{"formula": "SiP", "sg": "Fm-3m, cubic", "xc": "anisotropic Eliashberg theory in PBEsol", "superconducting transition temperature from anisotropic Eliashberg theory [K]": 4.2}
{"formula": "CuAl2-type RhZr2", "observed": "superconducting temperature = 10.8 K (C16)", "xc": "anisotropic Eliashberg theory in PBEsol", "superconducting transition temperature from anisotropic Eliashberg theory [K]": 14.9}